CePd2As2 in I4/mmm, (103) surface, ending in Pd over As / r2SCAN meta-GGA / WF 3.91 eV
Y3Pd4(10-11) in R-3, #148, Y-terminated, with Pd and Pd beneath / r2SCAN meta-GGA / WF 3.35 eV
DyIr2B2(001) in Fddd, #70, terminated by 2 Ir, with DyB2 beneath / r2SCAN meta-GGA / WF 4.36 eV
SnNb5Se8(010) in C2/m, #12, SnNb5Se8-terminated, with SnNb5Se8 beneath / r2SCAN meta-GGA / WF 4.57 eV
Mg4RhIrGe2(10-10) in P-6m2, #187, terminated by half a layer of Ge, with Mg2Rh beneath / r2SCAN meta-GGA / WF 4.10 eV
SrRh2O6(10-10) in P-31m, #162, terminated by half a layer of SrO2, with Rh beneath / r2SCAN meta-GGA / WF 5.01 eV
ScRuGe(11-20) in P-62m, #189, Ru-terminated, with 2 Sc beneath / r2SCAN meta-GGA / WF 3.72 eV
Co3ZnC in Pm-3m, (110) surface, ending in 2 Co over CoZnC / r2SCAN meta-GGA / WF 4.26 eV
NbPd3Zn2(100) in P4/mmm, #123, terminated by 3 Pd, with NbZn2 beneath / r2SCAN meta-GGA / WF 4.40 eV
Ru5Al4Ge(101) in P4/mmm, #123, terminated by half a layer of RuGe, with RuAl beneath / r2SCAN meta-GGA / WF 4.09 eV
CeFe2Al10(110) in Cmcm, #63, terminated by half a layer of Al, with 3 Al beneath / r2SCAN meta-GGA / WF 4.29 eV
Zr2Co2In(100) in P4/mbm, #127, Zr-terminated, with Co beneath / r2SCAN meta-GGA / WF 3.67 eV